{"compound": "Ga₂B₃N₅", "space_group": "Cm, monoclinic", "system": "neutral N vacancy (V_{N}) (site 5 of 5), periodic cell with 30 atoms", "method": "r2SCAN meta-GGA", "mean outward shift of the defect site's first shell of neighbours [Å]": 0.203, "largest shift of a host atom [Å]": 0.583}
{"compound": "In₂Ga₂AsSb₃", "space_group": "Amm2, orthorhombic", "system": "neutral Ga vacancy (V_{Ga}) (next to 2 As and 2 Sb), periodic cell with 32 atoms", "method": "r2SCAN meta-GGA", "mean outward shift of the defect site's first shell of neighbours [Å]": -0.150, "largest shift of a host atom [Å]": 0.296}
{"compound": "LaPdNiSb₂", "space_group": "P4/nmm, tetragonal", "system": "neutral Pd vacancy (V_{Pd}), periodic cell with 30 atoms", "method": "r2SCAN meta-GGA", "mean outward shift of the defect site's first shell of neighbours [Å]": -0.059, "largest shift of a host atom [Å]": 0.060}
{"compound": "Ga3Al3N5P", "space_group": "Cm", "system": "neutral Al-on-Ga antisite (site 1 of 3), 36-atom cell", "method": "r2SCAN meta-GGA", "mean outward shift of the defect site's first shell of neighbours [Å]": -0.042, "largest shift of a host atom [Å]": 0.053}
{"compound": "Ca₂Pt₄CuGe₃", "space_group": "P4̄m2, tetragonal", "system": "neutral Pt vacancy (V_{Pt}) (site 3 of 3), periodic cell with 30 atoms", "method": "r2SCAN meta-GGA", "mean outward shift of the defect site's first shell of neighbours [Å]": -0.241, "largest shift of a host atom [Å]": 0.523}
{"compound": "Mn3GaVSe8", "space_group": "R3m", "system": "neutral Se vacancy (next to 3 Mn), 26-atom cell", "method": "GGA-PBEsol", "remark": "doubtful", "mean outward shift of the defect site's first shell of neighbours [Å]": 0.096, "largest shift of a host atom [Å]": 0.159}
{"compound": "Hf₂ZrAl", "space_group": "P4/mmm, tetragonal", "system": "neutral Al-on-Zr antisite (Al_{Zr}), periodic cell with 32 atoms", "method": "r2SCAN meta-GGA", "mean outward shift of the defect site's first shell of neighbours [Å]": -0.043, "largest shift of a host atom [Å]": 0.089}
{"compound": "Cu₃NbSe₃Te", "space_group": "R3m, rhombohedral", "system": "neutral Se vacancy (V_{Se}), periodic cell with 32 atoms", "method": "r2SCAN meta-GGA", "mean outward shift of the defect site's first shell of neighbours [Å]": -0.060, "largest shift of a host atom [Å]": 0.139}
{"compound": "Sc₅GaN₆", "space_group": "C2/m, monoclinic", "system": "neutral Sc vacancy (V_{Sc}) (site 1 of 3), periodic cell with 36 atoms", "method": "r2SCAN meta-GGA", "mean outward shift of the defect site's first shell of neighbours [Å]": 0.114, "largest shift of a host atom [Å]": 0.141}
{"compound": "LaZnSi", "space_group": "I4̄m2, tetragonal", "system": "neutral Zn vacancy (V_{Zn}), periodic cell with 30 atoms", "method": "r2SCAN meta-GGA", "mean outward shift of the defect site's first shell of neighbours [Å]": 0.060, "largest shift of a host atom [Å]": 0.105}
{"compound": "CsMg₂Cd₂As₃", "space_group": "P4mm, tetragonal", "system": "neutral Cd vacancy (V_{Cd}), periodic cell with 32 atoms", "method": "r2SCAN meta-GGA", "mean outward shift of the defect site's first shell of neighbours [Å]": -0.093, "largest shift of a host atom [Å]": 0.205}
{"compound": "ScTiIrCo", "space_group": "F4̄3m, cubic", "system": "neutral Sc-on-Ir antisite (Sc_{Ir}), periodic cell with 32 atoms", "method": "GGA-PBEsol", "mean outward shift of the defect site's first shell of neighbours [Å]": 0.078, "largest shift of a host atom [Å]": 0.102}
{"compound": "Zr4GaC2", "space_group": "Cmcm", "system": "neutral Zr vacancy (4-fold site), 42-atom cell", "method": "r2SCAN meta-GGA", "mean outward shift of the defect site's first shell of neighbours [Å]": 0.192, "largest shift of a host atom [Å]": 0.194}
{"compound": "Cr6InSi", "space_group": "Pm-3", "system": "neutral In vacancy, 32-atom cell", "method": "r2SCAN meta-GGA", "mean outward shift of the defect site's first shell of neighbours [Å]": -0.152, "largest shift of a host atom [Å]": 0.153}
{"compound": "MnCu₃Te₄", "space_group": "P4̄3m, cubic", "system": "neutral Mn vacancy (V_{Mn}), periodic cell with 32 atoms", "method": "r2SCAN meta-GGA", "mean outward shift of the defect site's first shell of neighbours [Å]": -0.071, "largest shift of a host atom [Å]": 0.216}
{"compound": "PtPd₉Au₂", "space_group": "P4/mmm, tetragonal", "system": "neutral Au vacancy (V_{Au}), periodic cell with 24 atoms", "method": "r2SCAN meta-GGA", "mean outward shift of the defect site's first shell of neighbours [Å]": -0.046, "largest shift of a host atom [Å]": 0.075}
{"compound": "Sc₃SiS₂", "space_group": "Immm, orthorhombic", "system": "neutral Si-on-S antisite (Si_{S}), periodic cell with 30 atoms", "method": "r2SCAN meta-GGA", "mean outward shift of the defect site's first shell of neighbours [Å]": -0.006, "largest shift of a host atom [Å]": 0.036}
{"compound": "V₅RhSi₂", "space_group": "P4̄m2, tetragonal", "system": "neutral Si vacancy (Vac_{Si}), periodic cell with 32 atoms", "method": "r2SCAN meta-GGA", "mean outward shift of the defect site's first shell of neighbours [Å]": -0.026, "largest shift of a host atom [Å]": 0.067}
{"compound": "YAlCO", "space_group": "R-3m", "system": "neutral Al-on-Y antisite (next to 6 O), 32-atom cell", "method": "r2SCAN meta-GGA", "mean outward shift of the defect site's first shell of neighbours [Å]": -0.246, "largest shift of a host atom [Å]": 0.254}
{"compound": "Ta₃Nb₄Fe", "space_group": "P4/mmm, tetragonal", "system": "neutral Ta vacancy (V_{Ta}) (14-fold site), periodic cell with 32 atoms", "method": "r2SCAN meta-GGA", "mean outward shift of the defect site's first shell of neighbours [Å]": -0.036, "largest shift of a host atom [Å]": 0.075}
{"compound": "HfTi4C2N3", "space_group": "C2/m", "system": "neutral N-on-C antisite, 30-atom cell", "method": "r2SCAN meta-GGA", "mean outward shift of the defect site's first shell of neighbours [Å]": 0.016, "largest shift of a host atom [Å]": 0.026}
{"compound": "Sr2Mg6Zn3", "space_group": "P31m", "system": "neutral Mg vacancy (8-fold site), 33-atom cell", "method": "r2SCAN meta-GGA", "mean outward shift of the defect site's first shell of neighbours [Å]": -0.013, "largest shift of a host atom [Å]": 0.150}
{"compound": "Mo₂S₂SeTe", "space_group": "P3m1, trigonal", "system": "neutral Te-on-S antisite (Te_{S}) (site 2 of 2), periodic cell with 24 atoms", "method": "r²SCAN+D3(BJ)", "mean outward shift of the defect site's first shell of neighbours [Å]": 0.079, "largest shift of a host atom [Å]": 0.084}
{"compound": "CaFeSbO5", "space_group": "C2/c", "system": "neutral Ca vacancy, 32-atom cell", "method": "r2SCAN meta-GGA", "mean outward shift of the defect site's first shell of neighbours [Å]": 0.207, "largest shift of a host atom [Å]": 0.370}
{"compound": "Ni₆In₂C", "space_group": "Fm3̄m, cubic", "system": "neutral In vacancy (V_{In}), periodic cell with 36 atoms", "method": "r2SCAN meta-GGA", "mean outward shift of the defect site's first shell of neighbours [Å]": -0.046, "largest shift of a host atom [Å]": 0.078}
{"compound": "CaMgIn", "space_group": "P31m, trigonal", "system": "neutral In vacancy (V_{In}) (next to 3 Ca and 6 Mg), periodic cell with 27 atoms", "method": "r2SCAN meta-GGA", "mean outward shift of the defect site's first shell of neighbours [Å]": -0.008, "largest shift of a host atom [Å]": 0.068}
{"compound": "CoCuIn₂", "space_group": "P4/mmm, tetragonal", "system": "neutral In-on-Co antisite (In_{Co}), periodic cell with 32 atoms", "method": "r2SCAN meta-GGA", "mean outward shift of the defect site's first shell of neighbours [Å]": 0.174, "largest shift of a host atom [Å]": 0.264}
{"compound": "ordered Sn₀.₁₂₅Ge₀.₈₇₅", "space_group": "Pm, monoclinic", "system": "neutral Sn vacancy (V_{Sn}) (site 1 of 2), periodic cell with 32 atoms", "method": "r2SCAN meta-GGA", "mean outward shift of the defect site's first shell of neighbours [Å]": -0.235, "largest shift of a host atom [Å]": 0.412}
{"compound": "Mg₂Pb₄S₅Se", "space_group": "Pmm2, orthorhombic", "system": "neutral S vacancy (V_{S}) (site 2 of 5), periodic cell with 24 atoms", "method": "HSE06 hybrid DFT", "mean outward shift of the defect site's first shell of neighbours [Å]": -0.023, "largest shift of a host atom [Å]": 0.485}
{"compound": "monazite-type CaSeO₄", "space_group": "P2₁/c, monoclinic", "system": "neutral O vacancy (V_{O}) (site 1 of 4), periodic cell with 24 atoms", "method": "GGA-PBEsol", "mean outward shift of the defect site's first shell of neighbours [Å]": -0.273, "largest shift of a host atom [Å]": 0.377}
{"compound": "InGaAl₅P₇", "space_group": "R3m, rhombohedral", "system": "neutral Al vacancy (V_{Al}) (site 2 of 5), periodic cell with 42 atoms", "method": "r2SCAN meta-GGA", "mean outward shift of the defect site's first shell of neighbours [Å]": -0.630, "largest shift of a host atom [Å]": 2.289}
{"compound": "Ta₂NbVO₁₀", "space_group": "Amm2, orthorhombic", "system": "neutral Nb-on-Ta antisite (Nb_{Ta}) (site 1 of 2), periodic cell with 28 atoms", "method": "HSE06 hybrid DFT", "mean outward shift of the defect site's first shell of neighbours [Å]": -0.003, "largest shift of a host atom [Å]": 0.016}